Computed values

CV2 (No. 164), under uniaxial strain of +2% in the [0001] direction
functional: GFN1-xTB (tight binding)
lowest optical phonon at the zone centre (negative if imaginary): 146.3 cm⁻¹

AlCu2Ba (No. 166), uniaxial strain ∥ [0001]: +2.25%, transverse dimensions constant
functional: DFT (PBEsol)
lowest optical phonon at the zone centre (negative if imaginary): 52.62 cm⁻¹

post-perovskite magnesium metagermanate, (010) plane strained biaxially by +1%
functional: DFT (PBEsol)
lowest optical phonon at the zone centre (negative if imaginary): 120.9 cm⁻¹
mean electronic relative permittivity: 4.077
long-wavelength refractive index (mean over directions): 2.019
observed: unstrained MgGeO3 (phase not stated): refractive index = 1.755 (at 589 nm, middle principal value)

InAl2AsBi2 (No. 156)
functional: DFT-LDA
lowest optical phonon at the zone centre (negative if imaginary): 26.52 cm⁻¹

AlGa2InN2As2 (No. 6), at 6 GPa
functional: DFT (PBEsol)
lowest optical phonon at the zone centre (negative if imaginary): 41.29 cm⁻¹

ScY2ZnC (No. 123)
functional: PET-MAD-S 1.6 (machine-learned potential)
lowest optical phonon at the zone centre (negative if imaginary): 69.65 cm⁻¹

Al2Ga4AsSb5 (No. 156)
functional: DFT (PBEsol)
lowest optical phonon at the zone centre (negative if imaginary): 29.69 cm⁻¹

Al2Co2Ti (No. 139), at 6 GPa
functional: MACE-MPA-0 (machine-learned potential)
remark: doubtful: it relaxed to a cell whose proportions differ from the given one's by over 8%
lowest optical phonon at the zone centre (negative if imaginary): 175.7 cm⁻¹